DFT-PBEsol gives a neutral vacancy on the Al sublattice (site 1 of 2) in CdAl2SnO6 (cadmium aluminum tin oxide) (R3, No. 146) (40-atom cell) a total spin moment per cell of 3 μB and a largest local magnetic moment (spin contribution) of 0.342 μB.